{"formula": "TlRbO2", "sg": "R-3m", "xc": "HSE06@PBE", "computed band gap [eV]": 2.04}
{"formula": "ZnCd5Te2S2Se2", "sg": "Cm", "xc": "LDA", "computed band gap [eV]": 0.15}
{"formula": "AlGaAs2", "sg": "P3m1", "xc": "PBE0@PBE", "computed band gap [eV]": 2.19}
{"formula": "MgCdSTe", "sg": "R3m", "case": "+1% biaxial strain in the (0001) plane", "xc": "HSE", "computed band gap [eV]": 1.65}